Computed values

PET-OMAD-S (machine-learned potential) gives Ga2AlInAs2Sb2 [Pm] (1/1 superlattice) a B0 of 54 GPa.

EAM (force field) predicts that Fe2Co2PdPtNi2 [R3m] (1/1 superlattice) has a B0 of 163 GPa.

PET-OMat-S (machine-learned potential) gives VWFe4Al2 [P4/mmm] (1/1 superlattice) a B0 of 221 GPa.

PET-OMAD-S (machine-learned potential) gives NbTaSi4 [F222] a B0 of 169 GPa.

MACE-MPA-0 (machine-learned potential) gives MoRu2Co [P-6m2] a B0 of 286 GPa.

EAM (force field) gives Fe2Pt3PdNi2 [Pmm2] a B0 of 204 GPa.

MACE-MPA-0 (machine-learned potential) gives SbAlNAs [P3m1] a B0 of 70 GPa.

GGA-PBE gives gallium(III) antimonide (GaSb) a B0 of 45 GPa. When it is measured, the bulk modulus is 56.4 GPa (single crystal, 298 K, from single-crystal elastic constants).

GGA-PBEsol predicts that ZrPtGe [F-43m] has a B0 of 159 GPa.

GFN1-xTB (tight binding) gives TiMoS4 [P-6m2] (remark: doubtful: it relaxed to a cell whose proportions differ from the given one's by over 8%) a B0 of 54 GPa.

PET-OMAD-S (machine-learned potential) predicts that MoWRe6 [P-6m2] (1 + 1 superlattice) has a B0 of 314 GPa.

MACE-MPA-0 (machine-learned potential) predicts that NiAuMg2 [P4/mmm] has a B0 of 81 GPa.

SevenNet-0 (machine-learned potential) predicts that Mg2ZnCuO4 [P-6m2] (1/1 superlattice) has a B0 of 132 GPa.

PET-MAD-S 1.6 (machine-learned potential) gives Cd4BiAsCl2 [P3m1] (1/1 superlattice) a B0 of 28 GPa.

MACE-MPA-0 (machine-learned potential) gives La2Te2BrCl [Pmc21] (1 + 1 superlattice) a B0 of 56 GPa.

GGA-PBE predicts that Mg2TeSe [P4/nmm] (2/2 superlattice) has a B0 of 50 GPa.